DFT results

Crystal, Symmetry, Method, Result
Ta2Ni2GeSi, Pmc21, r2SCAN meta-GGA, Fermi-level density of states g(EF) in the presence of SOC 0.50 per eV per atom
Ca-Zn-Sn compound Ca2Zn3Sn6, Cmcm, r2SCAN meta-GGA, Fermi-level density of states g(EF) in the presence of SOC 0.22 per eV per atom
Au2RuBr6 (gold ruthenium bromide), C2/c, r2SCAN+rVV10, Fermi-level density of states g(EF) in the presence of SOC 0.25 per eV per atom
Sb2TeSe5, Cmcm, r2SCAN+rVV10, Fermi-level density of states g(EF) in the presence of SOC 0.17 per eV per atom
HfTi3Bi2As2 (hafnium titanium bismuth arsenide), P3m1, r2SCAN meta-GGA, Fermi-level density of states g(EF) in the presence of SOC 0.35 per eV per atom
La-Hf compound La7Hf, Fm-3m, r2SCAN meta-GGA, Fermi-level density of states g(EF) in the presence of SOC 1.63 per eV per atom; spin-orbit-corrected cohesive energy E_coh 3.99 eV per atom
In2Bi, Cmcm, r2SCAN+rVV10, Fermi-level density of states g(EF) in the presence of SOC 0.42 per eV per atom
Mg-Mn-Pt compound MgMnPt2, P4/mmm, r2SCAN meta-GGA, Fermi-level density of states g(EF) in the presence of SOC 0.20 per eV per atom; spin-orbit-corrected cohesive energy E_coh 4.60 eV per atom